Calculated properties

| compound | symmetry | functional | result |
|---|---|---|---|
| tetragonal CdMn4O5 | I-4, tetragonal | r²SCAN+U | gain of a spin spiral over the lowest collinear order 6.4 meV per magnetic atom; twist of the spin spiral 199 ° per nm; period of the spin spiral 18 Å; angle from collinear of the spiral's nearest spins that turn 83 ° |
| trigonal Mg2VO3 | P-3m1, trigonal | r²SCAN+U | gain of a spin spiral over the lowest collinear order 9.7 meV per magnetic atom; twist of the spin spiral 805 ° per nm; period of the spin spiral 4 Å; angle from collinear of the spiral's nearest spins that turn 60 ° |
| ZnNiTiO(PO4)2 | Pnma | r²SCAN+U | gain of a spin spiral over the lowest collinear order 0.0 meV per magnetic atom; angle from collinear of the spiral's nearest spins that turn 0.00 °; twist of the spin spiral 0 ° per nm |
| rhombohedral Cr3Ti2S6 | R-3, rhombohedral | DFT-r2SCAN | gain of a spin spiral over the lowest collinear order 0.0 meV per magnetic atom; twist of the spin spiral 0 ° per nm; angle from collinear of the spiral's nearest spins that turn 0.00 °; share of a twist's cost that competing couplings take away 20 % |